Computed values

A C atom (in C5H8O2; bonded to 3 H and C; one of 2 alike) of reacted acetylacetone (enol) (turned into C6H11O2 (with CH3 from the slab, on Si)) on low-cristobalite SiO2(101) with surface Si–CH3 species at an areal density of 4.9 nm⁻² (0.61 nm⁻² coverage) was studied in HSE06 ΔSCF on r²SCAN+rVV10 geometries (remark: its lab check passed, but had no case like this; other products may be lower), where its C 1s core ionization energy (relative to the vacuum level of the surface with no adsorbate, calibrated using one experimental peak) equals 289.50 eV.
Within PBE0-D3(BJ)//ωB97X-D3(BJ), the gas-phase ion-pair formation e⁻ + AlMe2(CH2SiMe3) → AlMe(CH2SiMe3)⁺ (rearranged) + CH3⁻ + e⁻ (remark: not checked against measurements) is found to have a thermochemical onset at 0 K of 9.12 eV.
Within scalar-relativistic r²SCAN, a two-atom system of uncharged C and Ba in free space (spin-polarized (unrestricted), lowest state found) is found to have an expectation value of the total spin-squared operator S² at r = 1.6 Å of 0.00, an expectation value of the total spin-squared operator S² at r = 1.8 Å of 0.00 and an expectation value of the total spin-squared operator S² at r = 2 Å of 2.01.
Within HSE06 (relaxed in HSE06) + transition-state theory with r²SCAN prefactors, hydrogen interstitial (H_i) in amorphous In-Ga oxide with In:Ga = 1:1 (per-site values, averaged) (remark: a learned potential made the glass; not checked against measurements; in r2SCAN it would probably ionise first at some sites) is found to have a base-10 logarithm of the transition-state-theory rate (per second) of the lowest-barrier H hop between metal neighbors, q = -1, 100 °C of 2.2, a base-10 logarithm of the transition-state-theory rate (per second) of the lowest-barrier H hop between metal neighbors, q = -1, 250 °C of 5.4 and a base-10 logarithm of the transition-state-theory rate (per second) of the lowest-barrier H hop between metal neighbors, q = -1, 400 °C of 7.1.